Calculated properties

IrB₃S₃ [Cmc2₁] | r2SCAN | energy relative to the most stable decomposition products 64 meV atom⁻¹